First-principles data

DFT (PBEsol) gives Ti2SnMoS8 (C2/m) a D(E) averaged from about 0.4 eV below to about 0.4 eV above E_F of 0.407 states/eV per atom.
DFT-LDA predicts that the hafnium zirconium titanium nitride HfZrTi2N2 (P21) has a D(E) averaged from about 0.4 eV below to about 0.4 eV above E_F of 0.538 states/eV per atom.
PW91 predicts that the lanthanum ruthenium silicide LaRu3Si2 (P6/mmm) (initial space group P6/mmm) has a D(E) averaged from about 0.4 eV below to about 0.4 eV above E_F of 0.834 states/eV per atom.
DFT (PBE) predicts that Zr7C3N4 (C2/m) (+1.6% equibiaxial strain in (001), other strain components zero) has a D(E) averaged from about 0.4 eV below to about 0.4 eV above E_F of 0.278 states/eV per atom, a ΔE vs. the undeformed cell of 10.93 meV atom⁻¹ and a mean in-plane stress σ_∥ (positive = tensile) of 8.621 GPa.
r2SCAN meta-GGA predicts that a 2D form of argentic fluoride has a D(E) averaged from about 0.4 eV below to about 0.4 eV above E_F of 0.599 states/eV per atom.
DFT (PBE) predicts that the tantalum chromium aluminum carbide Ta5Cr3Al2C6 (P3m1) (+3% equibiaxial strain in (0001), other strain components zero) (remark: doubtful) has a D(E) averaged from about 0.4 eV below to about 0.4 eV above E_F of 0.467 states/eV per atom, a spin polarization near the Fermi level of 34.27 %, a largest atomic spin magnetic moment of 1.977 μ_B and a ΔE vs. the undeformed cell of 30.63 meV atom⁻¹.
r2SCAN meta-GGA gives the tungsten molybdenum nitride W5MoN6 (P-6m2) ((0001) biaxial strain, ε = +1.5%) a D(E) averaged from about 0.4 eV below to about 0.4 eV above E_F of 0.533 states/eV per atom, a ΔE vs. the undeformed cell of 8.703 meV atom⁻¹ and a mean in-plane stress σ_∥ (positive = tensile) of 9.155 GPa.
DFT (PBE) gives cubic nickel diarsenide a D(E) averaged from about 0.4 eV below to about 0.4 eV above E_F of 0.319 states/eV per atom.